{"formula": "Al₂PTi₆", "sg": "P6̄2m, hexagonal", "xc": "PET-OMat-S (machine-learned potential)", "volume [Å³/atom]": 16.4}